DFT results

HSE06 with spin–orbit coupling run on GeSeS (space group Pmm2) finished: undoped electrical conductivity over relaxation time along the a axis at 600 K = 0.0019 ×10¹⁸ per Ω m s, undoped electrical conductivity over relaxation time along the a axis at 900 K = 0.065 ×10¹⁸ per Ω m s, relaxation-time-normalized electrical conductivity of the undoped crystal parallel to the b axis at 600 K = 0.00068 ×10¹⁸ per Ω m s, relaxation-time-normalized electrical conductivity of the undoped crystal parallel to the b axis at 900 K = 0.025 ×10¹⁸ per Ω m s, undoped conductivity σ along lattice vector c divided by scattering time τ at 600 K = 0.00068 ×10¹⁸ per Ω m s, undoped conductivity σ along lattice vector c divided by scattering time τ at 900 K = 0.024 ×10¹⁸ per Ω m s
HSE06 run on SrBi2Ta2O9 (space group I4/mmm), O 1s core level finished: binding energy below the valence band edge = 526.67 eV
r2SCAN run on CrBa3O6 (space group Cmc2_1) (remark: without LO-TO splitting) finished: highest Γ-point phonon frequency = 917 cm⁻¹
r2SCAN+U run on SnMnBiO6 (space group Pc) (remark: has imaginary modes; may be too low, without LO-TO splitting) finished: ω_max = 713 cm⁻¹
HSE06 run on Sn2O4C (space group P2_12_12_1), O 1s level finished: binding energy below the valence band edge = 529.09 eV
r2SCAN with spin–orbit coupling run on IrSmSi3 (space group I4mm), n-type carriers (remark: The undoped crystal's own electrons and holes change the coefficient by 10 μV/K or more up to 10²¹ per cm³ at 300 K, up to 10²¹ at 600 K and up to 10²¹ at 900 K, and the second set's often at heavier doping and lower temperature too. Those values, of which some even have their sign reversed, hang on the overlap, and on giving electrons and holes the same relaxation time. In the DFT code and without spin-orbit coupling, HSE06 gives these bands no gap) finished: 900 K Seebeck coefficient when doped to 1e+18 carriers per cubic centimeter = 5 uV/K, 900 K Seebeck coefficient when doped to 1e+19 carriers per cubic centimeter = 5 uV/K, 900 K Seebeck coefficient when doped to 1e+20 carriers per cubic centimeter = 5 uV/K, 900 K Seebeck coefficient when doped to 1e+21 carriers per cubic centimeter = 3 uV/K
r2SCAN with spin–orbit coupling run on MgCaSrBaSi2O8 (space group P3m1), hole carriers finished: maximum PF/τ at 300 K = 22 ×10¹⁰ W/(m K² s), maximum PF/τ at 600 K = 31 ×10¹⁰ W/(m K² s), maximum PF/τ at 900 K = 35 ×10¹⁰ W/(m K² s)
HSE06 with spin–orbit coupling run on ZnBiO3 (space group R3) finished: intrinsic Seebeck coefficient along the a axis at 900 K = -422 uV/K, intrinsic Seebeck coefficient along the c axis at 900 K = -464 uV/K